Calculated properties

According to HSE06 on r2SCAN geometries, an In atom (bonded to 5 O; 3.10 Å from the defect) at interstitial H (charge +1; as a hydroxyl; nearest metals Zn at 2.5 Å, Zn at 2.5 Å, In at 2.8 Å, In at 2.9 Å and In at 3.1 Å) in amorphous indium-zinc oxide (1:1 In:Zn) (remark: such values missed their lab check, which had only other elements; a learned potential made the glass) has a quadrupole coupling C_Q of ¹¹⁵In of 255 MHz.
At the ωB97M-V/C-PCM//B3LYP-D4 level, OH⁻-mediated Si–N bond breaking in the Si(NH₂)₂F-NH₂ cluster model of silicon nitride in water (plus 3 explicit H2O, etchant conc. 1 M, proceeding associatively) (remark: this method missed its lab check) shows a Gibbs energy of the fourth intermediate relative to the separated reactants (adduct, 25 °C) of 1.8 kJ/mol and a Gibbs energy of the product complex relative to the separated reactants (25 °C) of -37.0 kJ/mol.